Calculated properties

Formula  Symmetry  Method  Calculated absolute deviation of the optical gap from 3.1 eV [eV]
RbMgP  P4/nmm, tetragonal  derived from G0W0 with the Bethe-Salpeter equation (from r2SCAN)  0.46